K$_3$Ta$_2$BiO$_9$ (space group P$\bar{3}$m1, #164), substitutional Zr on the Ta site, 1 in 4 by mBEEF (remark: doubtful: the moment doesn't fit the electron count, so bands are partly filled on this k-mesh) -> cell spin magnetic moment 0.541 μ_B, largest single-site spin moment (m$_{max}$) 0.074 μ_B
Ti$_2$GeO$_6$ (space group P4$_2$/mnm, #136), substitutional Bi on the Ti site, 1 in 8 by r2SCAN+D3(BJ) (remark: doubtful) -> cell spin magnetic moment 0.333 μ_B, largest single-site spin moment (m$_{max}$) 0.062 μ_B
Al$_4$N$_3$P (space group Pm, #6), substitutional Si on the N site (site 2 of 3), 1 in 12 by r2SCAN -> cell spin magnetic moment 1 μ_B, largest single-site spin moment (m$_{max}$) 0.202 μ_B
TlSnCl$_3$ (space group R$\bar{3}$, #148), neutral Tl-on-Sn antisite, 30-atom cell by rVV10 (remark: doubtful: the moment doesn't fit the electron count, so bands are partly filled on this k-mesh) -> cell spin magnetic moment 0.776 μ_B, largest single-site spin moment (m$_{max}$) 0.192 μ_B
KBaVF$_6$ (space group P3m1, #156), neutral Cu interstitial, 27-atom cell by LDA -> cell spin magnetic moment 7 μ_B, largest single-site spin moment (m$_{max}$) 1.754 μ_B
BaSnF6 (space group Fm-3m), Cu_{i} (q = 0) defect, periodic cell with 32 atoms by optB86b-vdW -> cell spin magnetic moment 1 μ_B, largest single-site spin moment (m$_{max}$) 0.303 μ_B
Mg$_3$ZnO$_4$ (space group C2/c, #15), substitutional Na on the Mg site (site 2 of 2), 1 in 12 by r2SCAN (remark: doubtful: the moment doesn't fit the electron count, so bands are partly filled on this k-mesh) -> cell spin magnetic moment 0.870 μ_B, largest single-site spin moment (m$_{max}$) 0.166 μ_B
RbLiTe (space group P4/nmm), Ba substituting for Rb, 1 in 16 by r2SCAN+D3(BJ) (remark: doubtful: the moment doesn't fit the electron count, so bands are partly filled on this k-mesh) -> cell spin magnetic moment 0.751 μ_B, largest single-site spin moment (m$_{max}$) 0.200 μ_B
chalcostibite CuSbS$_2$, substitutional Ti on the Cu site, 1 in 8 by N12 (remark: doubtful) -> cell spin magnetic moment 0.111 μ_B, largest single-site spin moment (m$_{max}$) 0.070 μ_B
RaSrBr$_4$ (space group R$\bar{3}$m, #166), substitutional Bi on the Sr site, 1 in 4 by PBEsol -> cell spin magnetic moment 0.999 μ_B, largest single-site spin moment (m$_{max}$) 0.423 μ_B
AgInGeSe$_4$ (space group I$\bar{4}$, #82), neutral In-site vacancy, 35-atom cell by mTASK -> cell spin magnetic moment 1 μ_B, largest single-site spin moment (m$_{max}$) 0.306 μ_B
Al$_2$SnWO$_8$ (space group Cm, #8), neutral native Al interstitial, 36-atom cell by EV93 -> cell spin magnetic moment 1.001 μ_B, largest single-site spin moment (m$_{max}$) 0.426 μ_B
pyrochlore-type La$_2$Zr$_2$O$_7$, substitutional Rh on the Zr site, 1 in 8 by r2SCAN+D3(BJ)-ATM -> cell spin magnetic moment 1 μ_B, largest single-site spin moment (m$_{max}$) 0.642 μ_B
Cs2SbOF5 (space group I4mm), neutral Cs vacancy, 36-atom cell by PBEsol -> cell spin magnetic moment 1 μ_B, largest single-site spin moment (m$_{max}$) 0.240 μ_B
InGa5S6 (space group P3m1), Sn substituting for In, 1 in 4 by r2SCAN+D3(BJ) (remark: doubtful) -> cell spin magnetic moment 0.333 μ_B, largest single-site spin moment (m$_{max}$) 0.056 μ_B
RuPt$_6$Pd (space group P4/mmm, #123), substitutional Co on the Pd site, 1 in 4 by HISS (remark: doubtful) -> cell spin magnetic moment 11.79 μ_B